| compound | symmetry | case | theory | net spin magnetization summed over all In sites [electrons] | net spin magnetization summed over all O sites [electrons] | net spin magnetization summed over all Rh sites [electrons] |
|---|---|---|---|---|---|---|
| bixbyite In₂O₃ | Ia-3 | substitutional Rh on the In site, charge +2, spin 1, on the In site with 6 O at a mean 2.18 Å, about Ci symmetry | DFT-HSE06 | 0.02 | 0.79 | 1.19 |